- F added to a threefold-coordinated C atom (bonded to three Si) near the 4H-SiC(11-20)–SiO2 interface, 0.9 Å into the 4H-SiC from interface 2: HISS (remark: one site in one model; a lower structure may be missing; the passivant doesn't stay bonded at the defect; the defect moves or rebonds away from this site; its rebonding leaves an atom further out short of a bond; its depth differs with its charge; the same calculation in HSE06 missed its lab check) defect level (-1/-2) above EV of 4H-SiC 3.17 eV